- Nb$_3$Pd (Cmmm): r2SCAN modulus of rigidity 60 GPa, modulus of elasticity in tension 163 GPa
- Ba$_3$SbP (P2$_1$/c): r2SCAN+rVV10 bulk modulus B$_0$ 28 GPa
- NiV$_9$O$_{15}$ (P$\bar{1}$): r2SCAN+rVV10 modulus of rigidity 76 GPa, modulus of elasticity in tension 207 GPa
- rutile IrO$_2$: r2SCAN+rVV10 bulk modulus B$_0$ 307 GPa